Sr4ZnGa2 (I4/mmm) by r2SCAN meta-GGA -> mean Bader atomic volume of strontium 24.1 Å3, mean Bader atomic volume of zinc 43.5 Å3, mean Bader atomic volume of gallium 47.0 Å3
LaMoB4 (Pbam) by r2SCAN meta-GGA -> mean Bader effective charge Q_B of La 1.56 e, mean Bader effective charge Q_B of Mo 0.77 e, mean Bader effective charge Q_B of B -0.58 e
La2ZnSi3 (Fmmm) by r2SCAN meta-GGA -> dip position in the reflection spectrum 470 nm, reflectance at the local minimum of the reflection spectrum 38 %
BaIrZn2Ga (P4/mmm) by r2SCAN meta-GGA -> real part of the dielectric function at 633 nm 13, imaginary part of the dielectric function at 633 nm 7.6
Cu6AgSn (P-6m2) by r2SCAN meta-GGA -> mean Bader atomic volume of copper 12.3 Å3, mean Bader atomic volume of silver 16.2 Å3, mean Bader atomic volume of tin 17.6 Å3
B1 thallium chloride by r²SCAN+rVV10 -> stiffness matrix element C11 56.3 GPa, stiffness matrix element C12 9.1 GPa, stiffness matrix element C44 1.8 GPa
Sc8C3NSe3 (R-3m) by r2SCAN meta-GGA -> E_form -1.37 eV atom⁻¹
LaRhPtSb2 (P4/nmm) by HSE06 hybrid DFT -> computed electronic band gap 0.00 eV
Cs2CoSiO4 (Cmc2_1) by r²SCAN+U -> mean Co spin moment together with the spin it induces in its surroundings 3 μ_B
Cs2AgYI6 (Fm-3m) by r²SCAN + spin-orbit coupling -> magnitude of the valence-band spin splitting 0.00 meV, VB spin-splitting coefficient α 0.00 eV Å, spin splitting of the conduction band 0.00 meV, linear spin-splitting coefficient of the conduction band 0.00 eV Å
V4MoSn (Cmmm) by r2SCAN meta-GGA -> V 3d partial density of states at the Fermi level per eV per V atom 0.94, Mo 4d partial density of states at the Fermi level per eV per Mo atom 0.46, Sn 5s partial density of states at the Fermi level per eV per Sn atom 0.042, Sn 5p partial density of states at the Fermi level per eV per Sn atom 0.14
La3Ni3Ir (Cmcm) by r2SCAN meta-GGA -> interband contribution to ε_2 at 3 eV 16, interband contribution to ε_2 at 5 eV 7.2
C10H12AgN5O3 (C2/c) by r²SCAN+rVV10 shifted to the HSE06 gap -> photon energy at which the direct absorption coefficient reaches 1 μm⁻¹ 3.97 eV, computed absorption edge offset above E_g 0.00 eV, photon energy at which the direct absorption coefficient reaches 10 μm⁻¹ 4.01 eV, α at 589 nm (direct transitions only) 0.00 per μm, maximum theoretical PV efficiency for a 0.5-micrometer-thick absorber (direct absorption only) 0.0 %
SrHf4N6 (Cmcm) by r2SCAN meta-GGA -> strontium electric field gradient (V_zz) -6.00 ×10²¹ V/m², η_Q(Sr) 0.77, unsigned quadrupole coupling constant (QCC) of Sr 44.3 MHz, highest ν_NQR(Sr) 7.01 MHz
ZnInAlS4 (I-4) by r²SCAN shifted to the HSE06 gap -> photon energy at which the direct absorption coefficient reaches 1 μm⁻¹ 3.23 eV, computed absorption edge offset above E_g 0.05 eV, photon energy at which the direct absorption coefficient reaches 10 μm⁻¹ 4.16 eV, α at 589 nm (direct transitions only) 0.00 per μm, maximum theoretical PV efficiency for a 0.5-micrometer-thick absorber (direct absorption only) 2.6 %
W2MoTe4Se2 (P-6m2) by r²SCAN+rVV10 shifted to the HSE06 gap -> refractive index n (λ → ∞) 3.74, high-frequency dielectric constant 14.0, refractive index n (λ = 589 nm) 4.33, double refraction at long wavelengths 0.832, birefringence at 589 nm 0.956, photon energy at which the direct absorption coefficient reaches 1 μm⁻¹ 1.37 eV
Hf3O3N2 (Cm) by HSE06 hybrid DFT -> computed smallest direct band-gap energy E_g,dir 4.80 eV, computed band gap with SOC 4.53 eV, computed minimum direct band gap with spin-orbit coupling 4.77 eV
Y3PdAl3Si2 (P-62m) by r2SCAN meta-GGA -> mean Bader effective charge Q_B of Y 1.56 e, mean Bader effective charge Q_B of Pd -2.84 e, mean Bader effective charge Q_B of Al 0.96 e, mean Bader effective charge Q_B of Si -2.37 e
Ba3CdGe2O8 (P-3m1) by r2SCAN meta-GGA -> formation energy relative to the convex hull 10 meV/atom, E_coh 5.12 eV atom⁻¹, density 5.95 g/cc
Ti2Mn (I4/mmm) by r2SCAN meta-GGA -> volume per atom 14.7 Å^3/atom
YBiO3 (Pnma) by r²SCAN shifted to the HSE06 gap -> n_a(589 nm) 2.27, refractive index n along [010] at λ = 589 nm 2.30, refractive index at 589 nm for light polarized along c 2.34
Ti4SnSe8 (R-3m) by r2SCAN meta-GGA -> total spin moment M_spin with spin–orbit coupling (SOC) 1.98 μB per formula unit
TiNi12Si3 (P4/mmm) by r2SCAN meta-GGA -> bulk modulus B_0 233 GPa
Pt2AgAu9 (P4/mmm) by r2SCAN meta-GGA -> real part of the dielectric function at 633 nm -7.5, imaginary part of the dielectric function at 633 nm 13